DFT results

bare RuAl(110), surface Ru atom (bonded to 6 Al and 4 Ru, and to Cl and Al of the adsorbate; 0.1 Å above the adsorbate-free surface's top heavy atom) beside intact adsorbed AlMe2Cl, coverage 1.00 per nm²; RPBE ΔSCF on r2SCAN+rVV10 geometries (remark: its lab check passed, but had no case like this; at best metastable, as a reacted form is lower); Ru 3d5/2 core-level shift with respect to the substrate line 0.11 eV